According to DFT (r2SCAN), interstitial O near the interface of SiO2 on the polar faces of 4H-SiC (0.3 Å into the 4H-SiC from interface 1, the Si face, (0001), of 4H-SiC against SiO2, bonded to 1 C + 1 Si at charge 0, bonded to 2 Si at charge -2) (remark: one site in one model; the defect moves or rebonds away from this site; its depth differs with its charge; the same calculation in HSE06 missed its lab check) has a transition level above valence band of 4H-SiC (0/-2) of 1.87 eV.